Computed values

* Ca3YS4 (space group Pmmm): r²SCAN nearest-neighbour Y–S distance 2.79 Å, nearest-neighbour Ca–S distance 2.81 Å
* tetragonal Sn2AuCuSr (space group #119): r²SCAN computed band gap including spin-orbit coupling 0.00 eV